DFT results

Calculations on Gd3Cu2AgO6 [C2/m] with r²SCAN yield a K0 of 119 GPa.